Simulation summary

formula, space group, theory, total magnetic moment per atom [Bohr magnetons per atom]
LaFeTh2N5, I4/mcm, r2SCAN, 0.00
lithium hexafluororhodate(IV), No. 136, r2SCAN, 0.11
La5Si3O, I4/mcm, r2SCAN, 0.11
Sr6GaAl2, Immm, r2SCAN, 0.16
TiK6F12, No. 148, r2SCAN, 0.11
TaBr4F6, No. 14, r2SCAN+rVV10, 0.09
Co3La4O9, No. 62, r2SCAN+U, 0.00
CoNiLiF6, No. 102, r2SCAN+U, 0.00
Co3Ta, No. 139, r2SCAN, 0.65
AmAuKSe3, No. 63, r2SCAN+rVV10, 0.00
CoHf4Si, No. 124, r2SCAN, 0.00
AgCuY4, No. 123, r2SCAN, 0.00
BaIn2PaBr8, P2/m, r2SCAN+rVV10, 0.08
MnAsTe4, No. 10, r2SCAN+rVV10, 0.44
TaRb2Br4Cl2, No. 12, r2SCAN+rVV10, 0.00
IrRuAlO6, No. 163, r2SCAN, 0.21
C7H8CuN4S2, No. 2, r2SCAN+rVV10, 0.00
La3CaC, No. 14, r2SCAN, 0.19
Sc3Se, No. 63, r2SCAN, 0.00
Fe2BaGeN2, No. 11, r2SCAN, 0.00
AlPd12Cr3, No. 123, r2SCAN, 0.00
BaCa3Rh, Pmma, r2SCAN, 0.12
MnZn3Se4, No. 215, r2SCAN, 0.00
WFe4Sr5O15, No. 12, r2SCAN+U, 0.32
MnMgSb, No. 129, r2SCAN, 0.00
PuUCa2P4, No. 10, r2SCAN, 0.75
SnCo5Mn2B2, No. 127, r2SCAN, 1.03
AmNaRb2F6, No. 87, r2SCAN, 0.60
AlPtNi14, No. 38, r2SCAN, 0.60
C8H12CuN4O6V2, P21/c, r2SCAN+rVV10, 0.03
NpRb3O4, No. 13, r2SCAN, 0.25
Ag2Mg5Sc5, No. 12, r2SCAN, 0.13